When C3NbTiW in #156 is calculated with MACE-MPA-0 (machine-learned potential), the arithmetic mean of the Voigt and Reuss shear moduli is 169.2 GPa, the polycrystalline Young's modulus (Hill) is 432.3 GPa, the elastic modulus C11 is 541.3 GPa, the elastic modulus C12 is 193.9 GPa, the elastic modulus C13 is 239.0 GPa and the elastic modulus C33 is 489.0 GPa.

We ran DFT (PBEsol) on AlGaSSeTe in #1 and found that its volume is 26.0 A^3/atom.

We ran r2SCAN meta-GGA on AlCr4Fe2Ga in #59 (-3% biaxial strain in the (010) plane) and found that its maximum distance from Ga to its first-shell neighbors is 2.771 angstrom and its ε_⊥ (normal to the (010) plane) is 2.017 %.

When CdCl6CsIn in #149 (on the lattice of CsGaCdCl6) is calculated with GW (G0W0@r²SCAN), the calculated smallest direct gap is 6.476 eV.

We ran Stillinger-Weber (force field) on Hg2Cd6S7Se in P3m1 (+2% biaxial strain in the (11-20) plane, other dimensions held) and found that its strain energy is 9.052 meV/atom and its average of the two in-plane principal stresses (tension taken as positive) is 2.772 GPa.

We ran AM05 on AgCo2Nb in #225 and found that its N(E) within ~0.4 eV of E_F is 0.769 states/eV per atom.

When CsSnBiBr6 in P312 is calculated with HSE06 hybrid DFT, the volume is 45.1 A^3/atom.

We ran DFT (PBEsol) on C3V2W2 in #12 and found that its volume is 10.4 A^3/atom.

We ran HSE06 hybrid DFT on InN2Sc in #187 and found that its theoretical density is 5.561 g cm⁻³ and its mean nearest-neighbour distance is 2.154 angstrom.

When monoclinic Ba2BiO6Ta (+3% biaxial strain in the (010) plane) is calculated with HSE06 hybrid DFT, the lattice constant a is 10.75 angstrom, the cell parameter along the b axis is 5.892 angstrom, the c-axis length is 6.276 angstrom, the theoretical density is 7.779 g cm⁻³, the mean nearest-neighbour distance is 2.196 angstrom and the distance from barium to the closest atom in its first coordination shell is 2.789 angstrom.

We ran vdW-DF on In3IrScSn2Y2 in #38 and found that its N(E) within ~0.2 eV of E_F is 0.301 states/eV per atom.

When ZrFeZn5 in P4/mmm is calculated with DFT (PBEsol), the net magnetization is 0.29 Bohr magnetons per atom.